First-principles data

[r²SCAN] Σ3 (111)[1-10] symmetric tilt grain boundary of CsCl-structured RuAl with substitutional Mo on Ru sites, solute coverage 6.49 atoms/nm²: minimum Mo-Ru internuclear distance = 2.31 Å, minimum Mo-Al internuclear distance = 2.64 Å, net Bader charge of the Mo solute atom = -0.21 e, normal expansion relative to the clean grain boundary = 0.17 Å